Simulation summary

We ran BLYP on CuNi2Au3Ag3In6 [R3, No. 146] and found that its electronic density of states near the Fermi level (within about 0.4 eV) is 0.404 states/eV per atom.